Computed values

formula	case	theory	IAO partial charge of Sn [e]	intrinsic atomic orbital charge on the acetylacetonate ligand [e]	IAO charge on the water ligand [e]	net IAO charge on coordinated hydroxide [e]	intrinsic atomic orbital (IAO) charge of the most positive hydrogen [e]
[Sn(C5H7O2)(OH)(H2O)] in aqueous solution	distorted seesaw, singlet, ligand bound by 2 carbonyl O; ligand, in any protonation state: acetylacetonate	ωB97M-V/SMD//B3LYP-D4 with no outer waters	1.08	-0.51	0.06	-0.62	0.417